Simulation summary

[HSE06 hybrid DFT] tetragonal NbW5Mo4 in P4/mmm, (110) slab, 8.9 Å thick film (remark: doubtful): density of states within about 0.2 eV of the Fermi energy = 0.556 states/eV per atom
[r2SCAN-L] monoclinic VMoNbS6 in Cm: density of states within about 0.2 eV of the Fermi energy = 0.399 states/eV per atom
[BLYP] tetragonal SnZn2Sb2 in I4cm, (100) slab, 8.3 Å thick film: density of states within about 0.2 eV of the Fermi energy = 0.315 states/eV per atom
[BEEF-vdW] Co2PtNi2, (110) thin film, about 7 Å thick, orientation given in the ordered crystal's axes, with palladium in place of the outermost platinum: density of states within about 0.2 eV of the Fermi energy = 1.269 states/eV per atom, spin polarisation in the vicinity of the Fermi level = -66.61 %, largest on-site spin moment = 1.837 μB
[DFT (PBEsol)] Au in Fm-3m, (11-20) surface, 10.3 Å film: density of states within about 0.2 eV of the Fermi energy = 0.330 states/eV per atom
[r2SCAN meta-GGA] orthorhombic V2Ru2Ga in Cmcm, (110) slab, 5.9 Å thick film: density of states within about 0.2 eV of the Fermi energy = 0.786 states/eV per atom
[HSE06 hybrid DFT] cubic La3Sb in Pm-3m, (311) slab, 8.9 Å thick film: density of states within about 0.2 eV of the Fermi energy = 0.962 states/eV per atom
[r2SCAN meta-GGA] orthorhombic In3Te in Pnma, (001) slab, 9.7 Å thick film (remark: doubtful): density of states within about 0.2 eV of the Fermi energy = 0.402 states/eV per atom